{"formula": "As2BaSb", "sg": "C2/m, monoclinic", "case": "neutral carbon interstitial, 32-atom supercell, elemental reference states", "xc": "HSE06", "remark": "doubtful: it includes the strain energy of another functional's geometry", "defect formation energy [eV]": 3.32}
{"formula": "Cu3Ga3Se2Te4", "sg": "Cc, monoclinic", "case": "neutral tellurium vacancy (site 4 of 4), 24-atom supercell, elemental reference states", "xc": "PBEsol", "defect formation energy [eV]": 2.19}
{"formula": "Au4Cu3In", "sg": "C2/m, monoclinic", "case": "neutral antisite gold on the indium sublattice, 32-atom supercell, elemental reference states", "xc": "SevenNet-0 (machine-learned potential)", "remark": "doubtful: it relaxed to a cell whose proportions differ from the given one's by over 8%", "defect formation energy [eV]": 0.23}
{"formula": "Y3Pt4Ge4", "sg": "C2/m", "case": "neutral Ge vacancy (3-fold site), 33-atom cell, from the pure elements", "xc": "r²SCAN+D3(BJ)-ATM", "remark": "doubtful: it includes the strain energy of another functional's geometry", "defect formation energy [eV]": 2.36}